First-principles data

Compound; Space group; Functional; Result
AuAlS2; Cc; hybrid DFT (HSE06); "calculated least direct gap 3.00 eV; calculated band gap with spin-orbit coupling 1.93 eV; calculated least direct gap with spin-orbit coupling 2.77 eV"
AlBaGaZn2; I4mm, #107; DFT (r2SCAN); resistivity times mean free path along worst axis 14.4 ×10⁻¹⁶ Ω m²
PdPt4Ag; P4/mmm; DFT (r2SCAN); "states at the Fermi level per eV per atom of its element (Pd 4d) 1.63; states at the Fermi level per eV per atom of its element (Pt 5d) 1.42; states at the Fermi level per eV per atom of its element (Ag 4d) 0.14"
AuLa4SeTe2; P2/m, #10; r2SCAN+rVV10; states at the Fermi level 0.83 per eV per atom
Al2CCoZr3; Fd-3m, #227; DFT (r2SCAN); "shear modulus 105 GPa; Young's modulus 259 GPa; Poisson ratio 0.23; density 6.00 g/cm³; hydrostatic bulk modulus 160 GPa; universal anisotropy index 0.00"
Rb2GaTiBr6; P21/c; r2SCAN+U+rVV10; "electrons per atom (filled shells, Rb 4p) 6.0; band centre from the valence band top (filled shells, Rb 4p) -10.11 eV; electrons per atom (filled shells, Ga 4s) 1.9; band centre from the valence band top (filled shells, Ga 4s) -3.01 eV; electrons per atom (filled shells, Ga 4p) 1.0; electrons per atom (filled shells, Ti 3d) 2.5"
BaGa9Ru2; P6/mmm, #191; DFT (r2SCAN); "field gradient Vzz (Ba) 0.04 ×10²¹ V/m²; field gradient Vzz (Ru) 4.99 ×10²¹ V/m²; field gradient's asymmetry (Ru) 0.00; quadrupole coupling size (Ru) 55.5 MHz; highest NQR line (Ru) 16.7 MHz"
ordered ScMg0.5Zn0.5Ga; P-6m2, #187; DFT (r2SCAN); "mean Bader charge (Sc) 1.41 e; mean Bader charge (Mg) 1.44 e; mean Bader charge (Zn) -0.47 e; mean Bader charge (Ga) -1.90 e"